Within GGA-PBEsol, the band of the twist of SiH2 bonded to C and Si (mixed with the rock of CH3 bonded to Si; bend of SiH bonded to three Si; one mode per cell) at the reacting site after the step SiH3CH3(g) → SiH2CH3* + H* (at two bonded surface atoms (bare Si and bare Si)) on otherwise H-saturated Si(110) surface (1.3 nm² cell) (remark: the product may have lower forms) is found to have an ω_harm of 579 1/cm.
The band of the N-H stretch of NH bonded to C and Hf (one mode per cell) at the reacting site after the step OH* + aniline → NHPh* + H2O on hydroxyl-terminated monoclinic HfO2(-111) with 2.3 terminal and 2.3 bridged OH per nm² (1.3 nm² cell) was studied in rev-vdW-DF2 (remark: such values missed their lab check in r2SCAN+rVV10; the product may have lower forms), where its ω_harm equals 3394 1/cm.
The band of the Hf-O stretch of OH bonded to Hf (mixed with the bend of OH bonded to Hf; the 2nd highest in wavenumber of 3 such; one mode per cell) at the reacting site before the step Hf-O-H* + HfCl4 → Hf-O-HfCl3* + HCl (earlier: HfCl4 binds at O-H and loses Cl as HCl, then H2O replaces the grafted group's Cl with OH, releasing HCl (three times)) on (101) surface of α-cristobalite SiO2 with 4.9 Q³ silanols/nm² (1.6 nm² cell) was studied in rev-vdW-DF2 (remark: such values missed their lab check in r2SCAN+rVV10; less sure, as it couples to atoms that were held), where its ω_harm equals 609 1/cm.
An arsenic dopant on a silicon site paired with a magnesium dopant on a silicon site in 4H-SiC (4H polytype, charge +1, Cs symmetry, local vibrational mode: the 2nd highest of 4, mostly of atoms other than the defect's Mg, in a phonon gap) was studied in HSE06 at r2SCAN's lattice (remark: its lab check passed, but had no case like this), where its harmonic vibrational wavenumber equals 681 1/cm.
Within GGA-PBEsol, the band of the O-H stretch of weakly hydrogen-bonded OH bonded to two Al (mixed with the O-H stretch of OH bonded to two Al; one mode per cell) at the reacting site after the step O-H* + SiH2Cl2 → O-SiH2Cl* + HCl on OH-terminated α-Al2O3(0001) with 15.3 bridging OH nm⁻² (1.4 nm² cell) (remark: such values missed their lab check in r2SCAN+rVV10; the product may have lower forms) is found to have an ω_harm of 3643 1/cm.